When GaAsSe(100) (Pbam, orthorhombic) is calculated with r2SCAN meta-GGA, the ionization potential is 5.65 eV.

We ran r2SCAN meta-GGA on B2 CsAu(110) and found that its ionization potential is 3.82 eV. Experimentally, CsAu (Pm-3m) has an ionisation energy of 4 eV (photoemission threshold).

When the (100) surface of HgTe (P42/mnm) is calculated with r²SCAN+rVV10, the ionization potential is 5.16 eV. Experiment gives HgTe (F-43m) an ionisation energy of 5.5 eV (photoelectric threshold).

We ran r2SCAN meta-GGA on the (210) surface of Mg4(CN2)N2 (Pnma) and found that its ionization potential is 3.98 eV.

We ran r²SCAN+rVV10 on BaIn2Sb2(10-14) (R-3m, rhombohedral) and found that its ionization potential is 3.43 eV.

When ordered Mg0.5Zn0.5Te(110) (Pna2_1, orthorhombic) is calculated with r2SCAN meta-GGA, the ionization potential is 5.92 eV.

When ZnSiN2(01-12) (R-3m, rhombohedral) is calculated with r2SCAN meta-GGA, the ionization potential is 5.00 eV.

When Mg2SiSe4(100) (I-4, tetragonal) is calculated with r²SCAN+rVV10, the ionization potential is 6.05 eV.

We ran r2SCAN meta-GGA on AlPO4(101) (I4_1/amd, tetragonal) and found that its ionization potential is 7.36 eV.

When TiTcO4(20-1) (C2/m, monoclinic) is calculated with r2SCAN meta-GGA, the ionization potential is 6.40 eV.

When the (110) surface of ReO2 (Pbcn) is calculated with r²SCAN+rVV10, the ionization potential is 5.57 eV.

When Cs6CaSn8(111) (Pa-3, cubic) is calculated with r2SCAN meta-GGA, the ionization potential is 2.81 eV.

When the (110) surface of AlSbO4 (P-421m) is calculated with r²SCAN+rVV10, the ionization potential is 7.96 eV.

When arsenopyrite-type FeAsTe(100) is calculated with r2SCAN meta-GGA, the ionization potential is 5.05 eV.

We ran r2SCAN meta-GGA on Sr7Sc6ZrO18(11-20) (R-3, rhombohedral) and found that its ionization potential is 5.89 eV.

We ran r2SCAN meta-GGA on LiAl2H7(100) (C2/c, monoclinic) and found that its ionization potential is 5.39 eV.

When NaFeO2(01-12) (R32, rhombohedral) is calculated with r2SCAN meta-GGA, the ionization potential is 4.05 eV.

We ran r²SCAN+rVV10 on Mo5O14F2(010) (Cm, monoclinic) and found that its ionization potential is 8.91 eV.

We ran r2SCAN meta-GGA on ScAlO3 perovskite(112) and found that its ionization potential is 6.84 eV.

When the (0001) surface of Tl6Se2S (P-3) is calculated with r²SCAN+rVV10, the ionization potential is 4.47 eV.

When As2O3F4(11-1) (C2/c, monoclinic) is calculated with r2SCAN meta-GGA, the ionization potential is 9.40 eV.

We ran r2SCAN meta-GGA on Al3O3N(10-10) (R-3m, rhombohedral) and found that its ionization potential is 6.27 eV.

We ran r²SCAN+rVV10 on the (0001) surface of Tl2S (P63/mmc) and found that its ionization potential is 4.51 eV.

When BeCr2O4(100) (Fd-3m, cubic) is calculated with r2SCAN meta-GGA, the ionization potential is 4.88 eV.